Simulation summary

KOsBeH7 (C2)
functional: DFT-r2SCAN
total magnetic moment per atom: 0.0 μ_B/atom

Sb2Po2Se (R-3m)
functional: r2SCAN+D4
total magnetic moment per atom: 0.0 μ_B/atom